With r²SCAN, we obtain for Au4Pd in C2/m an Au–Au nearest-neighbor distance of 2.82 Å and a d_NN(Pd–Au) of 2.82 Å.

Calculations on Y2Ni2Te in P-6m2 with r²SCAN yield a DOS at E_F with SOC of 0.87 per eV per atom.